Simulation summary

Calculations on Li2AgSbS4 [I-4] with hybrid DFT (HSE06) yield a theoretical band gap of 2.48 eV.
With hybrid DFT (HSE06), we obtain for CrRbCl<sub>3</sub> [P-1, triclinic] a theoretical band gap of 3.32 eV.